Computed values

## amorphous In-Ga-O with In:Ga = 1:1, O atom (bonded to 1 In and 3 Ga; 2.87 Å from the defect) at an O vacancy (charge 0; the missing O was bonded to 2 In and 2 Ga; nearest metals In at 2.0 Å, Ga at 2.0 Å, Ga at 2.4 Å, In at 2.9 Å and In at 3.4 Å)
r2SCAN results
remark: such values missed their lab check; a learned potential made the glass
quadrupole coupling C_Q of ¹⁷O: 2.34 MHz
field-gradient asymmetry η: 0.42

## a-SiO_x with x = 1.75 (simulation cell: Si40O70), reaction Si-O + H2 → Si-H + H-O of one molecule with one Si-O bond, scission of a representative 1.61 Å bond, with 4 O around the attacked silicon and 2 Si subtending 123° at the leaving oxygen
r2SCAN on r2SCAN+rVV10 geometries results
remark: not checked against measurements; the glass is a bond-switching model
energy of the molecule beside the bond before it reacts (relative to the free gas and the empty glass): -0.01 eV

## antiparallel BL CdCl2 in the AbC AcB → AbC BaC sliding transition, stacking written from the bottom layer up, anion sites capitalized
optB86b-vdW results
remark: not checked against measurements
lattice constant (fixed at the lone layer's): 3.819 Å
change in the electrostatic potential step (vacuum above minus below): 13.4 mV
switchable 2D polarization (half the magnitude of the change in the vertical dipole per area): 0.059 pC/m
peak interlayer shear stress: 252 MPa
2D elastic constant C11 of one layer: 30.9 N/m
2D elastic constant C12 of one layer: 10.1 N/m

## Rh(111) slab, initially bare, with O surface coverage of 4.0 atoms per square nanometre, removal of one surface atom as Rh(g), 0.75 nm² surface cell
rev-vdW-DF2//r2SCAN+rVV10 results
remark: not checked against measurements; an upper bound; r2SCAN+rVV10's magnetism here may be an artefact
removal energy (at the easiest site found, with any ligands taken from the surface): 7.61 eV